Calculated properties

one Ar atom on free-standing graphene with a 21.8° tilt boundary of pentagons and heptagons, at the transition state for passing through | r2SCAN+rVV10 (remark: bonds of the sheet break open) | harmonic wavenumber of the guest with the sheet held still (highest mode) 553 cm-1 | harmonic wavenumber of the guest with the sheet held still (2nd highest mode) 339 cm-1 | imaginary wavenumber along the path with the sheet held still 163 cm-1
one HCl molecule on free-standing graphene with a ten-atom hole (two fused rings) whose 8 rim atoms each carry one H, at the transition state for passing through | r2SCAN+rVV10 | harmonic wavenumber of the guest with the sheet held still (highest mode) 2873 cm-1 | harmonic wavenumber of the guest with the sheet held still (2nd highest mode) 304 cm-1 | harmonic wavenumber of the guest with the sheet held still (3rd highest mode) 209 cm-1 | harmonic wavenumber of the guest with the sheet held still (4th highest mode) 146 cm-1